Computed values

crystal	case	method	remark	result
clean Mo(110)	reaction iPrOH → C3H7O* + H* (by C-H scission; iPrOH = isopropanol), 1.12 nm² periodic slab model	r2SCAN+rVV10	not checked against measurements	reaction energy (from the separated reactants to the adsorbed products, with the surface annealed) -1.85 eV
non-crystalline Al$_{2}$O$_{3}$ carrying 7.2 OH per nm² of surface	surface O atom (bonded to H and 2 Al; donating an H bond to O; 2.5 Å below the adsorbate-free surface's top heavy atom) beside intact adsorbed AlHMe2, areal coverage of 0.90 per square nanometer	r2SCAN on r2SCAN+rVV10 geometries	one small patch, and a learned potential made the glass; the surface is metastable, as it has a lower form; a bond of the surface opens	Bader charge of O (ground state) -1.57 e; Bader charge of O (with the core hole, counting its charge) -0.92 e
pseudomorphically strained Ti thin film on an adsorbate-free cubic TaN(100) substrate	-	RPBE	the same calculation in r2SCAN+rVV10 missed its lab check on wetting; depends on the slab's thickness, as the crystal is unstable; a soft, vacancy-free slab, unlike the real crystal; the slab's layers can slide, which moves energies by 0.2 eV	energy per atom to add monolayer 1 from the unstrained bulk metal (negative if it wets) -0.18 eV; energy per atom to add monolayer 2 from the unstrained bulk metal -0.13 eV; change in surface energy from the first monolayer, against the bulk metal -0.29 J/m²; binding energy per atom of the first monolayer against free atoms (positive if bound) 4.99 eV
gaseous BFI2⁻	doublet, anion of: fluorodiiodoborane	ωB97X-D3(BJ)	-	zero-point energy 0.162 eV
vacancy-compensated Ga-doped Hf$_{0.5}$Zr$_{0.5}$O$_{2}$ in the antipolar Pbca structure, 6.25% Ga on cation sites, 1.56% V_O on O sites	in-plane lattice fixed to the polar phase's (111) plane at 0% biaxial strain, most stable orientation of this phase, one Hf$_{15}$Zr$_{15}$Ga$_{2}$O$_{63}$ special quasirandom structure	HSE06 on r2SCAN+rVV10 geometries	not checked against measurements	energy relative to the polar Pca21 film 3.7 meV per formula unit
fcc aluminum	tungsten–vacancy pair moving on the aluminum sublattice, path: the lowest for long-range travel	DFT-PBEsol	this method missed its lab check	migration barrier at a hydrostatic volume change of -1.5% 2.563 eV; migration barrier at a hydrostatic volume change of +1.5% 2.514 eV; migration barrier at -2% biaxial strain in the (111) plane in the most favourable orientation 2.493 eV; migration barrier at +2% biaxial strain in the (111) plane in the most favourable orientation 2.431 eV; migration barrier at -1% strain under uniaxial stress along [100] in the most favourable orientation 2.514 eV; migration barrier at +1% strain under uniaxial stress along [100] in the most favourable orientation 2.459 eV
monoclinic zirconia	arsenic substitutional on zirconium, charge 0, spin 1/2, about C1 symmetry, nucleus: O with 1 As at 1.78 Å and 2 Zr at 2.18 to 2.25 Å, 1.78 Å from the atom with the most spin	PBEsol on HSE06 geometries	this charge is never the stable one	isotropic ¹⁷O hyperfine coupling a -35.3 MHz; axial ¹⁷O hyperfine coupling b (A∥ = a + 2b) -14.0 MHz; quadrupole coupling eQVzz/h of ¹⁷O -6.62 MHz; net spin on the atom (in its Voronoi cell) 0.085 electrons
low-density amorphous InGaZnO$_{4}$ (5.24 g/cm³)	Ga atom (bonded to 5 O; to 4 O without the defect; 2.84 Å from the defect) at an O vacancy (charge +2; the missing O was bonded to 1 In, 1 Ga and 1 Zn; nearest metals In at 2.2 Å, Zn at 2.2 Å, Ga at 2.8 Å, Zn at 3.1 Å and In at 3.5 Å)	DFT-r2SCAN	such values missed their lab check; a learned potential made the glass; includes a lasting rearrangement of the glass	quadrupole coupling C_Q of ⁷¹Ga -20.6 MHz; field-gradient asymmetry η 0.34
one Sb atom on suspended single-layer h-BN with a double vacancy	-	RPBE on r2SCAN+rVV10 geometries	the same calculation in r2SCAN+rVV10 missed its lab check	binding energy (at its deepest site, against the free atom, positive if bound) 4.88 eV; energy relative to the free atom (at the transition state for passing through) -3.34 eV; energy relative to an adatom on the pristine sheet (at its deepest site) -5.00 eV; energy relative to an adatom on the pristine sheet (at the transition state for passing through) -3.45 eV
fluorinated monoclinic HfO2(-111), with 18.3 F per nm²	one impact of a neutral 35 eV Ar atom, incident along the normal, aimed at a point 0.1 Å from the highest Hf atom, on a line that passes 0.54 Å from F 1.8 Å above the top and 0.10 Å from Hf at the top, slab at 0 K, depths below the host's highest atom, negative above it	r2SCAN molecular dynamics	one trajectory, not a mean	distance from the projectile to its nearest atom (at 1 fs) 3.22 Å; distance from the projectile to its nearest atom (at 6 fs) 2.58 Å; distance from the projectile to its nearest atom (at 11 fs) 1.96 Å; distance from the projectile to its nearest atom (at 16.5 fs) 1.51 Å; distance from the projectile to its nearest atom (at 19.1 fs) 1.49 Å; distance from the projectile to its nearest atom (at 24.9 fs) 1.97 Å
gas-phase reaction InI3 + H2S → InI2(SH) + HI	-	transition-state theory on ωB97M-V//PBE0-D3(BJ)	not checked against measurements; the saddle lies below the separated products; the barrier from the reactants' complex may be much higher	log10 of the rate per molecule in s⁻¹ under 100 Pa of the co-reactant (200 °C) -1.3; log10 of the rate per molecule in s⁻¹ under 100 Pa of the co-reactant (300 °C) -0.6; log10 of the rate per molecule in s⁻¹ under 100 Pa of the co-reactant (400 °C) 0.0
surface-bound MoBr$_{4}$ on (10$\bar{1}$1)-oriented hexagonal MoSi$_{2}$ with silicon termination	-	rev-vdW-DF2	this method missed its lab check on binding energies; the surface itself rearranges	harmonic free energy of adsorption at 10 Pa (200 °C) -1.78 eV; harmonic free energy of adsorption at 10 Pa (300 °C) -1.48 eV; harmonic free energy of adsorption at 10 Pa (400 °C) -1.18 eV
monoclinic (P21/c) HfO2 with uncompensated vacancies on 3.12% of the O sites	clamped to the polar phase's (001) plane at +2% biaxial strain, in its own lowest orientation, Hf32O62 cell	HSE06 on r2SCAN+rVV10 geometries	not checked against measurements	theoretical band gap (counting any defect levels) 2.0 eV
gaseous P(OH)2	name: dihydroxophosphorus	r2SCAN-D4//ωB97X-D3(BJ)	not checked against measurements; a ground state's spin is unsure	adiabatic electron affinity (the anion is in loosely held pieces) 0.70 eV; anion vertical detachment energy (the anion is in loosely held pieces) 2.01 eV
bond scission of adsorbed SiCl$_{3}$ that gives SiCl$_{2}$* and Cl* on cobalt (0001)	-	optB88-vdW//rev-vdW-DF2	not checked against measurements	reaction energy (each species adsorbed separately) -0.55 eV
B atom in an interstitial site at the Σ5 (310) symmetric tilt grain boundary with tilt axis [001] in fluorite NiSi$_{2}$	solute in its most stable interstitial site, area per solute 0.92 nm²	DFT-r2SCAN	not checked against measurements	segregation energy from an interstitial site in bulk NiSi2 (negative if bound) -3.47 eV